formula; symmetry; method; remark; result
CsKAuP; P2_1/m; r2SCAN meta-GGA; doubtful; hole mass (harmonic mean over directions) 2.235 m_e
K2InCoO4; Cm; GGA-PBEsol; doubtful; hole mass (harmonic mean over directions) 4.768 m_e
Mg3Zn3S4Se2; P3m1; r2SCAN meta-GGA; -; hole mass (harmonic mean over directions) 0.467 m_e
CsKC8N6; Cm; mTASK; doubtful; hole mass (harmonic mean over directions) 6.524 m_e
InPS2Se2; P1; DFT-LDA; doubtful; hole mass (harmonic mean over directions) 0.716 m_e
YScCu2Te4; P2/m; optPBE-vdW; doubtful: the gap is so narrow that the bands may be inverted; hole mass (harmonic mean over directions) 0.295 m_e
In2TeS5; P1; revTPSS; doubtful; hole mass (harmonic mean over directions) 3.246 m_e
Zn4Si3GeN8; P1; GGA-PBEsol; doubtful; hole mass (harmonic mean over directions) 1.622 m_e
Li2BiSbO4; P2/m; r2SCAN meta-GGA; -; hole mass (harmonic mean over directions) 1.133 m_e
K2SnCd2Te4; C2/m; GGA-PBEsol; doubtful; hole mass (harmonic mean over directions) 0.531 m_e
Al2Ga2TeSSe4; Pm; PBEsol+D3(BJ); -; "hole mass (harmonic mean over directions) 0.518 m_e; energy of mixing from AlGaSSe2 and AlGaTeSe2 in the R3m structure 11.03 meV/atom"
Mo4Se5STe2; P1; r2SCAN+D3(BJ); -; hole mass (harmonic mean over directions) 1.038 m_e
Ca2AuN; R-3m; DFT-LDA; doubtful; hole mass (harmonic mean over directions) 2.076 m_e
FrRbAg2Te2; P-3m1; MVS; -; hole mass (harmonic mean over directions) 0.287 m_e
CuGa3As2Se2; P-4m2; r2SCAN meta-GGA; doubtful: the gap is so narrow that the bands may be inverted; hole mass (harmonic mean over directions) 0.129 m_e
Th4N4BrCl3; I4mm; r2SCAN meta-GGA; -; "hole mass (harmonic mean over directions) 1.130 m_e; highest zone-centre vibration of the computed cell 668.3 cm⁻¹; energy of mixing from ThNCl and ThNBr in the P4/nmm structure 6.901 meV/atom"
Cd4MgSe4Te; Imm2; DFT-LDA; -; hole mass (harmonic mean over directions) 0.182 m_e
Be2HgZnTe4; Pmm2; r2SCAN meta-GGA; doubtful; hole mass (harmonic mean over directions) 0.278 m_e
Cd2BN2Cl; C2/c; GGA-PBEsol; -; "hole mass (harmonic mean over directions) 0.984 m_e; shear modulus (Hill average) 15.74 GPa; Young's modulus (Hill average) 43.41 GPa; Poisson's ratio (Hill average) 0.380; longitudinal speed of sound in a polycrystal 4.109 km/s"
Al3PAsSb; P3m1; r2SCAN meta-GGA; -; hole mass (harmonic mean over directions) 0.266 m_e
SrFe2S4; I4/m; GGA-PBEsol; doubtful; hole mass (harmonic mean over directions) 1.212 m_e
Zn5Se3Te2; Imm2; GGA-PBEsol; -; "hole mass (harmonic mean over directions) 0.201 m_e; shear modulus (Hill average) 26.66 GPa; Young's modulus (Hill average) 69.38 GPa; Poisson's ratio (Hill average) 0.301; longitudinal speed of sound in a polycrystal 4.107 km/s"
HgZn4Se3Te2; Imm2; GGA-PBEsol; -; "hole mass (harmonic mean over directions) 0.119 m_e; shear modulus (Hill average) 22.87 GPa; Young's modulus (Hill average) 60.36 GPa; Poisson's ratio (Hill average) 0.320; longitudinal speed of sound in a polycrystal 3.742 km/s"
CuGaSeS; Cc; MS-B86bl; -; "hole mass (harmonic mean over directions) 0.286 m_e; energy of mixing from CuGaSe2 and CuGaS2 in the I-42d structure 5.581 meV/atom"
LaScGeO5; C2/c; DFT-LDA; -; hole mass (harmonic mean over directions) 1.082 m_e
BaSnO2; Pmmn; r2SCAN+D3(BJ); -; hole mass (harmonic mean over directions) 1.852 m_e
CuAl3P2Se2; P-4m2; AM05; -; hole mass (harmonic mean over directions) 0.549 m_e
BaMgLa2O5; Immm; r2SCAN meta-GGA; doubtful; hole mass (harmonic mean over directions) 2.050 m_e
Ag2CuVTe4; P-42m; GGA-PBEsol; -; "hole mass (harmonic mean over directions) 0.492 m_e; shear modulus (Hill average) 11.69 GPa; Young's modulus (Hill average) 30.37 GPa; elastic constant C11 44.26 GPa; elastic constant C12 14.14 GPa; elastic constant C13 15.60 GPa"
Sr3SbBr3; Pm-3m; GGA-PBEsol; -; "hole mass (harmonic mean over directions) 0.299 m_e; shear modulus (Hill average) 17.45 GPa; Young's modulus (Hill average) 43.51 GPa; elastic constant C11 71.55 GPa; elastic constant C12 7.13 GPa"
Mg5S3Se2; Cm; GGA-PBEsol; doubtful; hole mass (harmonic mean over directions) 0.963 m_e
Cd2BeS2Te; I-4m2; DFT-LDA; -; hole mass (harmonic mean over directions) 0.428 m_e